Computed values

triclinic SiGe3N4O2 in P1, neutral oxygen vacancy (next to 2 Ge), 30-atom supercell, referenced to the pure elements / r²SCAN / E_f 3.5 eV
trigonal Mg2ZnSb2 in P3m1, neutral antisite magnesium on the zinc sublattice, 45-atom supercell, referenced to the pure elements / GGA-PBEsol / E_f -0.7 eV
tetragonal ZrTa2Ir9 in P4/mmm, neutral iridium vacancy (site 4 of 4), 24-atom supercell, referenced to the pure elements / AM05 (remark: doubtful: it includes the strain energy of another functional's geometry) / E_f 3.4 eV
hexagonal Y3PtAl3Ge2 in P-62m, neutral oxygen interstitial, 27-atom supercell, referenced to the pure elements / r²SCAN / E_f -3.2 eV
rhombohedral Zr6TiC7 in R-3m, neutral nitrogen interstitial, 42-atom supercell, referenced to the pure elements / HSE (remark: doubtful: it includes the strain energy of another functional's geometry) / E_f 1.9 eV
orthorhombic TaW3S4Se4 in Imm2, neutral interstitial tantalum, 24-atom supercell, referenced to the pure elements / DFT-LDA (remark: doubtful: it includes the strain energy of another functional's geometry) / E_f 0.7 eV
orthorhombic Cs2Zn3S4 in Ibam, neutral sulfur vacancy, 36-atom supercell, referenced to the pure elements / HSE (remark: doubtful: it includes the strain energy of another functional's geometry) / E_f 3.4 eV
Al6PAs3Sb2 in P3m1, neutral Al vacancy (site 6 of 6), 48-atom cell, from the pure elements / r2SCAN+rVV10 (remark: doubtful: it includes the strain energy of another functional's geometry) / E_f 2.4 eV
trigonal Au3In4Sb2 in P3m1, neutral gold vacancy (next to 7 In and 1 Sb), 36-atom supercell, referenced to the pure elements / HSE (remark: doubtful: it includes the strain energy of another functional's geometry) / E_f 0.9 eV
SrMgPd2Ga in I-4m2, neutral Pd-on-Ga antisite, 25-atom cell, from the pure elements / r²SCAN / E_f 0.3 eV
Mg2In9Ga in P4/mmm, neutral In interstitial, 24-atom cell, from the pure elements / HSE (remark: doubtful: it includes the strain energy of another functional's geometry) / E_f 0.5 eV
Nb2CSe2 in P-3m1, neutral C interstitial, 35-atom cell, from the pure elements / rVV10 / E_f 3.3 eV
orthorhombic Fe4Co3PtNi2 in Amm2, neutral platinum vacancy, 50-atom supercell, referenced to the pure elements / GGA-PBEsol / E_f 2.4 eV
trigonal HfZrPtS6 in P3m1, neutral sulfur vacancy (site 1 of 6), 36-atom supercell, referenced to the pure elements / PET-OMat-S+D3(BJ) (machine-learned potential) / E_f 4.0 eV
YSc3In2N6 in P3m1, neutral Y-on-In antisite (site 1 of 2), 48-atom cell, from the pure elements / PET-MAD-S 1.6 (machine-learned potential) / E_f -4.0 eV
triclinic VHf4TaC6 in P1, neutral carbon vacancy (next to 4 Hf and 2 V), 36-atom supercell, referenced to the pure elements / r²SCAN / E_f 0.5 eV
rhombohedral Ba2LaNbO6 in R-3, neutral barium vacancy, 30-atom supercell, referenced to the pure elements / HSE (remark: doubtful: it includes the strain energy of another functional's geometry) / E_f 7.7 eV
tetragonal AuAg2Sn in P4/mmm, neutral antisite silver on the gold sublattice, 32-atom supercell, referenced to the pure elements / r²SCAN / E_f 0.2 eV
AgGaBr2I2 in P1, neutral Ag vacancy, 30-atom cell, from the pure elements / HSE (remark: doubtful: it includes the strain energy of another functional's geometry) / E_f 2.0 eV
monoclinic Cu4In3AlO8 in C2/m, neutral indium vacancy (site 1 of 2), 32-atom supercell, referenced to the pure elements / GGA-PBEsol / E_f 5.2 eV
monoclinic MgCdSn4O6 in Cm, neutral oxygen vacancy (next to 1 Cd, 1 Mg and 2 Sn), 36-atom supercell, referenced to the pure elements / HSE06+D3(BJ) (remark: doubtful: it includes the strain energy of another functional's geometry) / E_f 4.1 eV
trigonal GeSi11 in P31m, neutral antisite germanium on the silicon sublattice (site 2 of 5), Ge-rich limit, 36-atom supercell / r²SCAN / E_f 0.1 eV
tetragonal HfZr6In in P4/mmm, neutral indium vacancy, 32-atom supercell, referenced to the pure elements / r²SCAN / E_f 3.7 eV
rhombohedral Au2In2SnBi in R3m, neutral antisite indium on the gold sublattice (next to 1 Bi, 6 In and 1 Sn), 24-atom supercell, referenced to the pure elements / r²SCAN / E_f 1.1 eV
tetragonal Fe3Co4Pt in I4/mmm, neutral antisite cobalt on the platinum sublattice, 32-atom supercell, referenced to the pure elements / r²SCAN / E_f 0.2 eV
La2Rh3GaSi4 in P-4m2, neutral Rh vacancy (5-fold site), 30-atom cell, from the pure elements / GGA-PBEsol / E_f 2.4 eV
rhombohedral SnGe12Si in R3m, neutral antisite tin on the germanium sublattice (site 1 of 12), 42-atom supercell, referenced to the pure elements / SG4 (remark: doubtful: it includes the strain energy of another functional's geometry) / E_f 0.4 eV
LaYRu4 in F-43m, neutral Y vacancy, 24-atom cell, from the pure elements / r2SCAN+SOC / E_f 2.7 eV
MgY3Ag4 in P4/mmm, neutral Y vacancy (site 1 of 3), 32-atom cell, from the pure elements / r2SCAN+SOC (remark: doubtful: it includes the strain energy of another functional's geometry) / E_f 1.8 eV
monoclinic Co3Pd2Ni5 in Cm, neutral nickel vacancy (next to 4 Co and 8 Ni), 30-atom supercell, referenced to the pure elements / r²SCAN / E_f 1.5 eV
rhombohedral Fe3Co2Ga3 in R3m, neutral antisite cobalt on the gallium sublattice (site 3 of 3), 48-atom supercell, referenced to the pure elements / PET-OMat-S (machine-learned potential) / E_f 0.6 eV
monoclinic Ge4Si11C in Cm, neutral hydrogen interstitial, 32-atom supercell, referenced to the pure elements / r²SCAN / E_f -0.4 eV